Task: estimate the rev-vdW-DF2 result for Mo-doped Rh(111) (one substitutional dopant, site 4.3 Å below the surface).
Answer: Δz of Mo from the topmost clean-surface atoms (positive outward) -4.32 angstrom, Mo offset from the lattice site 0.01 angstrom, d$_{min}$(Mo–Rh) 2.66 angstrom, partial charge on Mo from Bader analysis 0.99 e and maximum host-atom displacement 0.04 angstrom

Q: What does r²SCAN-D4//ωB97X-D3(BJ) give for the gas-phase dissociative ionization e⁻ + Ta(NMe2)4 → Ta(NMe2)3⁺ + NMe2 + 2 e⁻ (remark: not checked against measurements)?
A: The minimum energy thermochemically required for the reaction at 0 K is 8.20 eV.